r2SCAN+rVV10 run on amorphous SiO2 with one OH group to six Si (modelled as Si36O75H6), reaction Si-O + CH3OH → Si-OCH3 + H-O of one molecule with one Si-O bond, at one 1.62 Å bond picked as typical, with the attacked Si bonded to 4 O, and the leaving O to 2 Si at an angle of 128° to the bond, with the molecule beside it, before it reacts (remark: the glass is a bond-switching model) finished: distance of the departing oxygen atom from the attacked silicon atom = 1.62 angstrom, Si(attacked)–O(molecule) distance = 2.85 angstrom, O–H distance (O from the molecule, H the transferred atom) = 0.98 angstrom, distance between the leaving O and the transferred H = 2.73 angstrom